With r2SCAN, we obtain for Al₃As₂P in P3m1, no. 156 (3 GPa) a change in volume of -3.390 %.
Calculations on B₂PSb in R3m, no. 160 (8 GPa) with r2SCAN yield a change in volume of -5.427 %.
With r2SCAN, we obtain for HfPd₂Zr₃ in P4mm, no. 99 (8 GPa) a change in volume of -5.321 %.
Calculations on 1T-HfTe2 in P-3m1 (at 1 GPa) with r2SCAN+D3(BJ) yield a change in volume of -3.624 %.
Calculations on TiS2 in P42/mnm (at 4 GPa) with r2SCAN yield a change in volume of -3.963 %.
With r2SCAN, we obtain for chalcopyrite CuGaSe2 in I-42d (at 0.5 GPa) a change in volume of -0.686 %.
Calculations on CIN in R3m, no. 160 (3 GPa) with HSE06+D3 yield a change in volume of -23.32 %.
With r2SCAN, we obtain for AlN₂Sc in P4̄m2, no. 115 (4 GPa) a change in volume of -2.181 %.
Calculations on Ag₂Cl₆PbSr in R3̄, no. 148 (1.5 GPa) with r2SCAN yield a change in volume of -5.780 %.
With r2SCAN, we obtain for MgS₃Zn₂ in P3m1, no. 156 (1 GPa) a change in volume of -1.338 %.
Calculations on Sr3VPO8 in R3m (at 2.5 GPa) with HSE06 yield a change in volume of -2.662 %.
With r2SCAN, we obtain for CGe₂Sn in R3m, no. 160 (6 GPa) a change in volume of -5.555 %.
Calculations on SnSi3 in P-4m2 (at 2 GPa) with r2SCAN yield a change in volume of -2.394 %.
With r2SCAN, we obtain for Cu₄Te₄Ti in I4̄2m, no. 121 (4 GPa) a change in volume of -5.780 %.
With r2SCAN, we obtain for Al₅As₂N₂P in R3m, no. 160 (4 GPa) a change in volume of -3.596 %.
With r2SCAN, we obtain for Ga3Al2N5 in I-4m2 (at 2 GPa) a change in volume of -0.960 %.